HfO8Ti3 (C2/m), +1% isotropic strain within the (100) plane | PBEsol | length of lattice vector a 9.162 Å | unit-cell parameter b 6.105 Å | unit cell dimension c 4.713 Å | crystal density 5.670 g/cm³ | average nearest-neighbor distance ⟨dNN⟩ 1.970 Å | minimum first-shell distance around Hf 2.072 Å
PdPtSi2 (Pmc21) | r²SCAN | length of lattice vector a 3.543 Å | unit-cell parameter b 6.048 Å | unit cell dimension c 5.582 Å | crystal density 9.931 g/cm³ | average nearest-neighbor distance ⟨dNN⟩ 2.428 Å | minimum first-shell distance around Si 2.408 Å
PdNi2Si6 (I4/mmm), at 4.5 GPa | PBEsol | length of lattice vector a 3.794 Å | unit cell dimension c 16.98 Å | crystal density 5.330 g/cm³ | average nearest-neighbor distance ⟨dNN⟩ 2.338 Å
PtSe6SnW (P3m1), external pressure of 1 GPa | rev-vdW-DF2 | length of lattice vector a 3.665 Å | unit cell dimension c 17.22 Å | crystal density 8.055 g/cm³ | average nearest-neighbor distance ⟨dNN⟩ 2.601 Å | minimum first-shell distance around Sn 2.690 Å | maximum first-shell Sn–neighbour separation r_max 2.693 Å
Co3Si7Zr (R-3c) | PBE | length of lattice vector a 7.263 Å | unit cell dimension c 18.85 Å
Pb5S4Se (C2/m) | PBE | length of lattice vector a 14.19 Å | unit-cell parameter b 4.277 Å | unit cell dimension c 10.48 Å | crystal density 7.459 g/cm³ | average nearest-neighbor distance ⟨dNN⟩ 3.005 Å | conventional unit cell angle β 119.5 °
Pb4Nb2O9 (P-3m1), at 2 GPa | r²SCAN | length of lattice vector a 5.791 Å | unit cell dimension c 8.053 Å | crystal density 8.226 g/cm³ | average nearest-neighbor distance ⟨dNN⟩ 2.111 Å | minimum first-shell distance around Nb 1.851 Å | maximum first-shell Nb–neighbour separation r_max 1.851 Å
MnO4ZnZr (P4322) | PBE+U | length of lattice vector a 6.330 Å | unit cell dimension c 8.850 Å